DFT results

1. CoGaAl [Pnma, #62]: r²SCAN (1/ρ)(dρ/dT) at 300 K 0.39 % per K, ρ(77 K) 2.0 uOhm cm, electrical resistivity ρ at 300 K of a 8 nm wire oriented along the most favourable of the three axes 17 uOhm cm, 300 K current-weighted mean free path of conduction electrons 9.3 nm, transport relaxation time τ<sub>tr</sub> (Drude model, 300 K) 20 fs, electronic heat conductivity λ<sub>e</sub> at 300 K by the Wiedemann–Franz–Lorenz law 41 W/m·K
2. Ca<sub>2</sub>IrPdZn [Imm2, #44]: PBEsol with spin–orbit coupling (1/ρ)(dρ/dT) at 300 K 0.35 % per K, ρ(77 K) 2.9 uOhm cm, electrical resistivity ρ at 300 K of a 8 nm wire oriented along the most favourable of the three axes 28 uOhm cm, 300 K current-weighted mean free path of conduction electrons 13 nm, transport relaxation time τ<sub>tr</sub> (Drude model, 300 K) 20 fs, electronic heat conductivity λ<sub>e</sub> at 300 K by the Wiedemann–Franz–Lorenz law 48 W/m·K
3. TaO [Pm-3m, #221]: PBEsol with spin–orbit coupling (1/ρ)(dρ/dT) at 300 K 0.39 % per K, ρ(77 K) 2.6 uOhm cm, electrical resistivity ρ at 300 K of a 8 nm wire oriented along the most favourable of the three axes 35 uOhm cm, 300 K current-weighted mean free path of conduction electrons 6.2 nm, transport relaxation time τ<sub>tr</sub> (Drude model, 300 K) 9.0 fs, electronic heat conductivity λ<sub>e</sub> at 300 K by the Wiedemann–Franz–Lorenz law 38 W/m·K
4. MgCu2-type BaPt<sub>2</sub>: PBEsol with spin–orbit coupling (1/ρ)(dρ/dT) at 300 K 0.34 % per K, ρ(77 K) 6.3 uOhm cm, electrical resistivity ρ at 300 K of a 8 nm wire oriented along the most favourable of the three axes 56 uOhm cm, 300 K current-weighted mean free path of conduction electrons 7.4 nm, transport relaxation time τ<sub>tr</sub> (Drude model, 300 K) 13 fs, electronic heat conductivity λ<sub>e</sub> at 300 K by the Wiedemann–Franz–Lorenz law 25 W/m·K
5. Mg<sub>2</sub>Ga [P-62c, #190]: r²SCAN (1/ρ)(dρ/dT) at 300 K 0.35 % per K, ρ(77 K) 6.0 uOhm cm, electrical resistivity ρ at 300 K of a 8 nm wire oriented along the most favourable of the three axes 38 uOhm cm, 300 K current-weighted mean free path of conduction electrons 7.1 nm, transport relaxation time τ<sub>tr</sub> (Drude model, 300 K) 8.7 fs, electronic heat conductivity λ<sub>e</sub> at 300 K by the Wiedemann–Franz–Lorenz law 23 W/m·K
6. rock-salt LaSe: r²SCAN (1/ρ)(dρ/dT) at 300 K 0.35 % per K, ρ(77 K) 4.7 uOhm cm, electrical resistivity ρ at 300 K of a 8 nm wire oriented along the most favourable of the three axes 36 uOhm cm, 300 K current-weighted mean free path of conduction electrons 5.5 nm, transport relaxation time τ<sub>tr</sub> (Drude model, 300 K) 7.1 fs, electronic heat conductivity λ<sub>e</sub> at 300 K by the Wiedemann–Franz–Lorenz law 32 W/m·K
7. Ni<sub>3</sub>B [Pnma, #62]: r²SCAN (1/ρ)(dρ/dT) at 300 K 0.39 % per K, ρ(77 K) 2.1 uOhm cm, electrical resistivity ρ at 300 K of a 8 nm wire oriented along the most favourable of the three axes 22 uOhm cm, 300 K current-weighted mean free path of conduction electrons 6.6 nm, transport relaxation time τ<sub>tr</sub> (Drude model, 300 K) 22 fs, electronic heat conductivity λ<sub>e</sub> at 300 K by the Wiedemann–Franz–Lorenz law 43 W/m·K
8. LaAu<sub>2</sub> [P6/mmm, #191]: r²SCAN (1/ρ)(dρ/dT) at 300 K 0.34 % per K, ρ(77 K) 7.5 uOhm cm, electrical resistivity ρ at 300 K of a 8 nm wire oriented along the most favourable of the three axes 39 uOhm cm, 300 K current-weighted mean free path of conduction electrons 4.5 nm, transport relaxation time τ<sub>tr</sub> (Drude model, 300 K) 6.1 fs, electronic heat conductivity λ<sub>e</sub> at 300 K by the Wiedemann–Franz–Lorenz law 23 W/m·K
9. LaCu<sub>2</sub>Si<sub>2</sub> [I4/mmm, #139]: r²SCAN (1/ρ)(dρ/dT) at 300 K 0.38 % per K, ρ(77 K) 1.8 uOhm cm, electrical resistivity ρ at 300 K of a 8 nm wire oriented along the most favourable of the three axes 28 uOhm cm, 300 K current-weighted mean free path of conduction electrons 13 nm, transport relaxation time τ<sub>tr</sub> (Drude model, 300 K) 15 fs, electronic heat conductivity λ<sub>e</sub> at 300 K by the Wiedemann–Franz–Lorenz law 57 W/m·K
10. Fe2P-type Pd<sub>2</sub>Ge: r²SCAN (1/ρ)(dρ/dT) at 300 K 0.35 % per K, ρ(77 K) 3.5 uOhm cm, electrical resistivity ρ at 300 K of a 8 nm wire oriented along the most favourable of the three axes 30 uOhm cm, 300 K current-weighted mean free path of conduction electrons 11 nm, transport relaxation time τ<sub>tr</sub> (Drude model, 300 K) 12 fs, electronic heat conductivity λ<sub>e</sub> at 300 K by the Wiedemann–Franz–Lorenz law 44 W/m·K
11. Hf<sub>2</sub>ZrN [Cmmm, #65]: r²SCAN (1/ρ)(dρ/dT) at 300 K 0.39 % per K, ρ(77 K) 3.3 uOhm cm, electrical resistivity ρ at 300 K of a 8 nm wire oriented along the most favourable of the three axes 37 uOhm cm, 300 K current-weighted mean free path of conduction electrons 8.0 nm, transport relaxation time τ<sub>tr</sub> (Drude model, 300 K) 14 fs, electronic heat conductivity λ<sub>e</sub> at 300 K by the Wiedemann–Franz–Lorenz law 30 W/m·K
12. CaZn<sub>5</sub> [P6/mmm, #191]: r²SCAN (1/ρ)(dρ/dT) at 300 K 0.35 % per K, ρ(77 K) 2.2 uOhm cm, electrical resistivity ρ at 300 K of a 8 nm wire oriented along the most favourable of the three axes 17 uOhm cm, 300 K current-weighted mean free path of conduction electrons 11 nm, transport relaxation time τ<sub>tr</sub> (Drude model, 300 K) 10 fs, electronic heat conductivity λ<sub>e</sub> at 300 K by the Wiedemann–Franz–Lorenz law 60 W/m·K
13. HfMoP [P-62m, #189]: PBEsol with spin–orbit coupling (1/ρ)(dρ/dT) at 300 K 0.39 % per K, ρ(77 K) 6.1 uOhm cm, electrical resistivity ρ at 300 K of a 8 nm wire oriented along the most favourable of the three axes 43 uOhm cm, 300 K current-weighted mean free path of conduction electrons 6.1 nm, transport relaxation time τ<sub>tr</sub> (Drude model, 300 K) 17 fs, electronic heat conductivity λ<sub>e</sub> at 300 K by the Wiedemann–Franz–Lorenz law 15 W/m·K
14. BaCuAl<sub>2</sub> [Cmcm, #63]: r²SCAN (1/ρ)(dρ/dT) at 300 K 0.36 % per K, ρ(77 K) 4.5 uOhm cm, electrical resistivity ρ at 300 K of a 8 nm wire oriented along the most favourable of the three axes 36 uOhm cm, 300 K current-weighted mean free path of conduction electrons 7.2 nm, transport relaxation time τ<sub>tr</sub> (Drude model, 300 K) 10 fs, electronic heat conductivity λ<sub>e</sub> at 300 K by the Wiedemann–Franz–Lorenz law 27 W/m·K
15. Y8C3O [R-3m]: r²SCAN (1/ρ)(dρ/dT) at 300 K 0.39 % per K, ρ(77 K) 5.6 uOhm cm, electrical resistivity ρ at 300 K of a 8 nm wire oriented along the most favourable of the three axes 52 uOhm cm, 300 K current-weighted mean free path of conduction electrons 5.3 nm, transport relaxation time τ<sub>tr</sub> (Drude model, 300 K) 14 fs, electronic heat conductivity λ<sub>e</sub> at 300 K by the Wiedemann–Franz–Lorenz law 16 W/m·K
16. BaPtIn2 [Cmcm]: r²SCAN (1/ρ)(dρ/dT) at 300 K 0.34 % per K, ρ(77 K) 6.4 uOhm cm, electrical resistivity ρ at 300 K of a 8 nm wire oriented along the most favourable of the three axes 46 uOhm cm, 300 K current-weighted mean free path of conduction electrons 8.1 nm, transport relaxation time τ<sub>tr</sub> (Drude model, 300 K) 12 fs, electronic heat conductivity λ<sub>e</sub> at 300 K by the Wiedemann–Franz–Lorenz law 25 W/m·K
17. Sr<sub>2</sub>CuGe<sub>3</sub> [Fmmm, #69]: r²SCAN (1/ρ)(dρ/dT) at 300 K 0.35 % per K, ρ(77 K) 10 uOhm cm, electrical resistivity ρ at 300 K of a 8 nm wire oriented along the most favourable of the three axes 110 uOhm cm, 300 K current-weighted mean free path of conduction electrons 14 nm, transport relaxation time τ<sub>tr</sub> (Drude model, 300 K) 30 fs, electronic heat conductivity λ<sub>e</sub> at 300 K by the Wiedemann–Franz–Lorenz law 13 W/m·K
18. NdSb<sub>2</sub> [Cmce, #64]: r²SCAN (1/ρ)(dρ/dT) at 300 K 0.34 % per K, ρ(77 K) 8.1 uOhm cm, electrical resistivity ρ at 300 K of a 8 nm wire oriented along the most favourable of the three axes 28 uOhm cm, 300 K current-weighted mean free path of conduction electrons 8.5 nm, transport relaxation time τ<sub>tr</sub> (Drude model, 300 K) 8.3 fs, electronic heat conductivity λ<sub>e</sub> at 300 K by the Wiedemann–Franz–Lorenz law 19 W/m·K
19. Y<sub>2</sub>CoGa<sub>8</sub> [P4/mmm, #123]: r²SCAN (1/ρ)(dρ/dT) at 300 K 0.35 % per K, ρ(77 K) 3.9 uOhm cm, electrical resistivity ρ at 300 K of a 8 nm wire oriented along the most favourable of the three axes 27 uOhm cm, 300 K current-weighted mean free path of conduction electrons 6.9 nm, transport relaxation time τ<sub>tr</sub> (Drude model, 300 K) 8.8 fs, electronic heat conductivity λ<sub>e</sub> at 300 K by the Wiedemann–Franz–Lorenz law 34 W/m·K
20. HfZr<sub>4</sub>C<sub>5</sub> [I4/mmm, #139]: PBEsol with spin–orbit coupling (1/ρ)(dρ/dT) at 300 K 0.52 % per K, ρ(77 K) 0.95 uOhm cm, electrical resistivity ρ at 300 K of a 8 nm wire oriented along the most favourable of the three axes 49 uOhm cm, 300 K current-weighted mean free path of conduction electrons 23 nm, transport relaxation time τ<sub>tr</sub> (Drude model, 300 K) 31 fs, electronic heat conductivity λ<sub>e</sub> at 300 K by the Wiedemann–Franz–Lorenz law 42 W/m·K
21. half-Heusler MgNiBi [F-43m, #216]: PBEsol with spin–orbit coupling (1/ρ)(dρ/dT) at 300 K 0.36 % per K, ρ(77 K) 2.1 uOhm cm, electrical resistivity ρ at 300 K of a 8 nm wire oriented along the most favourable of the three axes 23 uOhm cm, 300 K current-weighted mean free path of conduction electrons 11 nm, transport relaxation time τ<sub>tr</sub> (Drude model, 300 K) 16 fs, electronic heat conductivity λ<sub>e</sub> at 300 K by the Wiedemann–Franz–Lorenz law 60 W/m·K
22. Sc<sub>2</sub>In<sub>2</sub>N [R-3m, #166]: r²SCAN (1/ρ)(dρ/dT) at 300 K 0.38 % per K, ρ(77 K) 3.5 uOhm cm, electrical resistivity ρ at 300 K of a 8 nm wire oriented along the most favourable of the three axes 24 uOhm cm, 300 K current-weighted mean free path of conduction electrons 6.6 nm, transport relaxation time τ<sub>tr</sub> (Drude model, 300 K) 8.8 fs, electronic heat conductivity λ<sub>e</sub> at 300 K by the Wiedemann–Franz–Lorenz law 33 W/m·K
23. ZrPtAl [P-62c, #190]: PBEsol with spin–orbit coupling (1/ρ)(dρ/dT) at 300 K 0.36 % per K, ρ(77 K) 28 uOhm cm, electrical resistivity ρ at 300 K of a 8 nm wire oriented along the most favourable of the three axes 79 uOhm cm, 300 K current-weighted mean free path of conduction electrons 2.7 nm, transport relaxation time τ<sub>tr</sub> (Drude model, 300 K) 9.9 fs, electronic heat conductivity λ<sub>e</sub> at 300 K by the Wiedemann–Franz–Lorenz law 4.7 W/m·K
24. Ni<sub>5</sub>Al<sub>3</sub> [Cmmm, #65]: r²SCAN (1/ρ)(dρ/dT) at 300 K 0.38 % per K, ρ(77 K) 1.5 uOhm cm, electrical resistivity ρ at 300 K of a 8 nm wire oriented along the most favourable of the three axes 23 uOhm cm, 300 K current-weighted mean free path of conduction electrons 11 nm, transport relaxation time τ<sub>tr</sub> (Drude model, 300 K) 23 fs, electronic heat conductivity λ<sub>e</sub> at 300 K by the Wiedemann–Franz–Lorenz law 59 W/m·K
25. PdGa<sub>5</sub> [I4/mcm, #140]: r²SCAN (1/ρ)(dρ/dT) at 300 K 0.35 % per K, ρ(77 K) 4.4 uOhm cm, electrical resistivity ρ at 300 K of a 8 nm wire oriented along the most favourable of the three axes 17 uOhm cm, 300 K current-weighted mean free path of conduction electrons 8.8 nm, transport relaxation time τ<sub>tr</sub> (Drude model, 300 K) 8.5 fs, electronic heat conductivity λ<sub>e</sub> at 300 K by the Wiedemann–Franz–Lorenz law 33 W/m·K
26. YGaI [P-3m1, #164]: PBEsol with spin–orbit coupling (1/ρ)(dρ/dT) at 300 K 0.36 % per K, ρ(77 K) 12 uOhm cm, electrical resistivity ρ at 300 K of a 8 nm wire oriented along the most favourable of the three axes 86 uOhm cm, 300 K current-weighted mean free path of conduction electrons 8.6 nm, transport relaxation time τ<sub>tr</sub> (Drude model, 300 K) 24 fs, electronic heat conductivity λ<sub>e</sub> at 300 K by the Wiedemann–Franz–Lorenz law 10 W/m·K
27. Ca3Rh2Ga3 [Pnma]: GGA-PBEsol (1/ρ)(dρ/dT) at 300 K 0.35 % per K, ρ(77 K) 26 uOhm cm, electrical resistivity ρ at 300 K of a 8 nm wire oriented along the most favourable of the three axes 110 uOhm cm, 300 K current-weighted mean free path of conduction electrons 2.7 nm, transport relaxation time τ<sub>tr</sub> (Drude model, 300 K) 9.8 fs, electronic heat conductivity λ<sub>e</sub> at 300 K by the Wiedemann–Franz–Lorenz law 5.5 W/m·K
28. YPdAuSi2 [I-4m2]: r²SCAN (1/ρ)(dρ/dT) at 300 K 0.37 % per K, ρ(77 K) 2.1 uOhm cm, electrical resistivity ρ at 300 K of a 8 nm wire oriented along the most favourable of the three axes 19 uOhm cm, 300 K current-weighted mean free path of conduction electrons 11 nm, transport relaxation time τ<sub>tr</sub> (Drude model, 300 K) 13 fs, electronic heat conductivity λ<sub>e</sub> at 300 K by the Wiedemann–Franz–Lorenz law 57 W/m·K
29. SnP<sub>3</sub> [R-3m, #166]: PBEsol with spin–orbit coupling (1/ρ)(dρ/dT) at 300 K 0.38 % per K, ρ(77 K) 4.7 uOhm cm, electrical resistivity ρ at 300 K of a 8 nm wire oriented along the most favourable of the three axes 42 uOhm cm, 300 K current-weighted mean free path of conduction electrons 9.1 nm, transport relaxation time τ<sub>tr</sub> (Drude model, 300 K) 12 fs, electronic heat conductivity λ<sub>e</sub> at 300 K by the Wiedemann–Franz–Lorenz law 21 W/m·K
30. Ti4WIr3 [I4/mmm]: r²SCAN (1/ρ)(dρ/dT) at 300 K 0.36 % per K, ρ(77 K) 5.4 uOhm cm, electrical resistivity ρ at 300 K of a 8 nm wire oriented along the most favourable of the three axes 42 uOhm cm, 300 K current-weighted mean free path of conduction electrons 5.1 nm, transport relaxation time τ<sub>tr</sub> (Drude model, 300 K) 9.6 fs, electronic heat conductivity λ<sub>e</sub> at 300 K by the Wiedemann–Franz–Lorenz law 22 W/m·K
31. CaRu<sub>2</sub>Ge<sub>2</sub> [I4/mmm, #139]: r²SCAN (1/ρ)(dρ/dT) at 300 K 0.36 % per K, ρ(77 K) 4.2 uOhm cm, electrical resistivity ρ at 300 K of a 8 nm wire oriented along the most favourable of the three axes 41 uOhm cm, 300 K current-weighted mean free path of conduction electrons 9.9 nm, transport relaxation time τ<sub>tr</sub> (Drude model, 300 K) 21 fs, electronic heat conductivity λ<sub>e</sub> at 300 K by the Wiedemann–Franz–Lorenz law 28 W/m·K
32. Pt<sub>2</sub>Sn<sub>3</sub> [P6<sub>3</sub>/mmc, #194]: PBEsol with spin–orbit coupling (1/ρ)(dρ/dT) at 300 K 0.34 % per K, ρ(77 K) 3.9 uOhm cm, electrical resistivity ρ at 300 K of a 8 nm wire oriented along the most favourable of the three axes 27 uOhm cm, 300 K current-weighted mean free path of conduction electrons 9.2 nm, transport relaxation time τ<sub>tr</sub> (Drude model, 300 K) 10 fs, electronic heat conductivity λ<sub>e</sub> at 300 K by the Wiedemann–Franz–Lorenz law 40 W/m·K